Calculated properties

| formula | symmetry | case | theory | remark | formation enthalpy [eV] |
|---|---|---|---|---|---|
| SnSi7C8 | #6 | point defect V(Si)⁰ (site 1 of 7), 32-atom cell, from the pure elements | PBE | - | 6.9 |
| GaAl2N3 | #156 | point defect V(N)⁰ (site 5 of 6), 48-atom cell, from the pure elements | MACE-MPA-0+D3(BJ) (machine-learned potential) | - | 5.6 |
| α-quartz GeO2 | P3221 | neutral F interstitial, 27-atom cell, Ge-rich | LDA | doubtful: it includes the strain energy of another functional's geometry | -0.3 |
| ScInAlN3 | P3m1 | neutral In-on-Al antisite, 24-atom cell, from the pure elements | MACE-MPA-0 (machine-learned potential) | - | 3.2 |